Calculated properties

compound	system	method	remark	C11 [GPa]	C12 [GPa]	C13 [GPa]	C33 [GPa]	C44 [GPa]
(Ca, Ge)-codoped w-GaN with Ca on 12.5% and Ge on 12.5% of cation sites	stress-free, Ga36Ca6Ge6N48 SQS supercell, one configuration, monodomain	r²SCAN+rVV10	not checked against measurements	292	128	101	309	78